Calculated properties

Q: What does HSE06+D3 give for TiP₂O₆F₂ (space group P3̄, #147) (under 0.5 GPa)?
A: The calculated smallest direct gap is 4.615 eV.

Q: What does OFR2 give for Hf₅MoCu₂ (space group I4/mmm, #139) (remark: doubtful: it includes the strain energy of another functional's geometry)?
A: The formation energy from the elements is 0.0 eV/atom.

Q: What does DFT (LDA) give for HgSe (space group P6₃/mmc, #194) (remark: doubtful: it relaxed to a cell whose proportions differ from the given one's by over 8%)?
A: The electronic density of states near the Fermi level (within about 0.2 eV) is 0.372 states/eV per atom and the average Fermi velocity is 3.194 10⁵ m/s.

Q: What does DFT-HSE06 give for Y₃PtCd₂ (space group P3̄m1, #164)?
A: The electronic density of states near the Fermi level (within about 0.2 eV) is 0.458 states/eV per atom.

Task: estimate the DFT-HSE06 result for HfNi₄Zn₂Ge (space group P4/mmm, #123).
Answer: calculated band gap Eg 0.0 eV

Q: What does DFT-HSE06 give for CsLiTeBr4Cl2 (space group C2) (at 2 GPa)?
A: The calculated smallest direct gap is 3.336 eV.

Task: estimate the DD-PBE0 result for SNF₃ (space group Pnma, #62) (under 4 GPa).
Answer: calculated band gap Eg 9.1 eV

Task: estimate the DFT-r2SCAN result for In₆P₄AsSb (space group P3m1, #156) (-2% isotropic strain within the (0001) plane).
Answer: strain energy per atom 9.366 meV atom⁻¹ and mean in-plane stress (negative in compression) -2.758 GPa

Task: estimate the BLYP result for RhCo₂CuAl₄ (space group R3̄m, #166).
Answer: electronic density of states near the Fermi level (within about 0.2 eV) 0.573 states/eV per atom

Task: estimate the MACE-MPA-0 (machine-learned potential) result for BaAgNiAl₅ (space group C2/c, #15).
Answer: aggregate shear-wave velocity VS 2.965 km/s and Debye characteristic temperature from elastic data 363.4 K

Q: What does PET-OMat-S (machine-learned potential) give for Ti₄AlSiC₂ (space group P6̄m2, #187)?
A: The isotropic shear modulus μ (Hill approximation) is 113.1 GPa, the E_VRH is 270.4 GPa, the elastic stiffness coefficient c11 is 289.8 GPa, the elastic stiffness coefficient c12 is 79.73 GPa, the elastic stiffness coefficient c13 is 67.25 GPa and the elastic stiffness coefficient c33 is 323.1 GPa.

Q: What does DFT-HSE06 give for Ti2SiGeO8 (space group Pmma) (on the lattice of Sn2SiGeO8)?
A: The calculated smallest direct gap is 2.640 eV.